Calculated properties

the aqueous cleavage of the Si-Si bond of SiF-Si at a corner of a ten-atom cage cut from silicon and capped with H, as on a (111) face (a cluster model of silicon) by F⁻, 3 further explicit waters, etchant at 1 mol/L, an alternative to the lowest path found, associative path / ωB97M-V/SMD//B3LYP-D4 (remark: this method missed its lab check) / ΔG‡ at 25 °C (maximum rise in G from the reactants or any prior minimum): 72.6 kJ mol⁻¹
gaseous SiBr4, partial pressure 10 Pa in 100 Pa of N₂ / unimolecular rate theory on PBE0-D3(BJ) (remark: the same calculation in ωB97M-V missed its lab check on main-group rates) / upper-limit log10 k_tot (k_tot in s⁻¹), single-step unimolecular dissociation, all channels, 100 °C: -32.4 / upper-limit log10 k_tot (k_tot in s⁻¹), single-step unimolecular dissociation, all channels, 200 °C: -22.4 / upper-limit log10 k_tot (k_tot in s⁻¹), single-step unimolecular dissociation, all channels, 300 °C: -16.0 / upper-limit log10 k_tot (k_tot in s⁻¹), single-step unimolecular dissociation, all channels, 400 °C: -11.7
H/Al₀.₂₅Ga₀.₇₅N(0001), reaction Mg(C5H5)2(g) + H* → MgC5H5* + C5H6(g) (exchange with a surface group; the molecule's C atom bonds to the surface group's H atom, and the rest of the molecule stays on the surface) at a surface Ga atom, 0.75 ML H coverage, 1.04 nm² surface cell / r2SCAN+rVV10 (remark: crowded by its periodic images; one random arrangement of the alloy; other bonds change too) / Bader charge of reacting Ga (TS): 0.80 e / Bader charge of reacting H (TS): 0.05 e / Bader charge of reacting Mg (TS): 1.65 e
amorphous form of InGaZnO₄, O atom (bonded to 2 Ga; to 2 Ga and 1 Zn without the defect; 2.98 Å from the defect) at interstitial H (charge -1; as a hydroxyl; nearest metals Zn at 2.6 Å, Ga at 2.7 Å, In at 2.7 Å, Zn at 2.8 Å and Ga at 2.8 Å) / HSE06 on r2SCAN geometries (remark: such values missed their lab check; a learned potential made the glass; metals trap two of the electrons, and in HSE06 such forms are almost never as stable as charge +1) / C_Q(¹⁷O): -7.28 MHz
gas-phase reaction e + TeF₆ → TeF₅ + F⁺ + 2e / ωB97M-V//ωB97X-D3(BJ) (remark: not checked against measurements) / thermodynamic threshold energy at 0 K: 21.60 eV
reaction CO* → C* + O* on Ni-terminated δ-Ni2Si(100) (axes b < a < c) / RPBE//rev-vdW-DF2 (remark: not checked against measurements) / reaction energy E_rxn, non-interacting separate adsorbates: 1.65 eV
gas-phase dissociative electron attachment e⁻ + AlH2(NHtBu) → AlH2 + NHtBu⁻ / ωB97M-V//ωB97X-D3(BJ) (remark: not checked against measurements) / thermodynamic threshold energy at 0 K: 3.70 eV
aqueous-phase oxidation of the germanium–silicon bond in Ge(SiH₃)(OH)₂-SiH₃ (a model cluster for SiGe) using H₂O₂ as the oxidant along with NH₃, extra explicit H2O: 3, etchant: 1 M and preassociated, oxidation: multistep / ωB97M-V/SMD//B3LYP-D4 (remark: this method missed its lab check; ωB97M-V's barriers for Ge and SiGe are far above those from measured etch rates) / contribution of the gas-phase electronic energy to Δ‡G at T = 25 °C: 32.2 kJ mol⁻¹ / ΔΔG‡_solv (continuum model, 25 °C): -34.3 kJ mol⁻¹ / ZPE contribution to ΔG‡ at 25 °C: 9.9 kJ mol⁻¹ / thermal enthalpy term ΔH‡_therm of the Gibbs energy of activation at 25 °C: -1.2 kJ mol⁻¹ / entropy term (-TΔS) of the free energy barrier at 25 °C: 58.6 kJ mol⁻¹
the gas-phase reaction SiH3OCH(CH3)2 → SiHOCH(CH3)2 + H2 / PBE0-D3(BJ) / size of the transition state's single imaginary frequency: 1217 cm^-1 / shortest Si-H distance in the transition state (breaking bond): 1.515 Å / longest Si-H distance in the transition state (breaking bond): 1.691 Å / H–H distance at the transition state (forming bond): 1.202 Å
(0001)-oriented 4H-SiC in which every outermost silicon atom carries one hydrogen atom, etch step (*C)SiH3 + H(g) → *CH + SiH3(g) (H• breaking the last Si-C back bond, from the C side; once the site has reacted with 2 H2), supercell cross-section 0.98 nm² / r2SCAN+rVV10 (remark: not checked against measurements; may include the relief of strain in an etched pit; on the hexagonally stacked one of this polytype's two terraces) / reaction energy ΔEr (free reactants → free products): -2.05 eV
dissociation of gaseous GeH(SiH₃)⁻ into GeH⁻ and SiH₃ / ωB97M-V//ωB97X-D3(BJ) (remark: not checked against measurements) / reaction energy for dissociation at 0 K: 2.90 eV
silicon (100) surface in the 2×1 reconstruction with one bromine atom at each end of every dimer, etch step (*Si)2(*SiBr)SiBr + HF(g) → (*Si)2(*SiBr)SiF + HBr(g) (HF replacing Br), supercell cross-section 1.18 nm² / r2SCAN+rVV10 (remark: its k-points omit Γ, so the gap may be too wide) / slab LUMO energy vs. vacuum after reaction, with any gas-phase product removed: -4.55 eV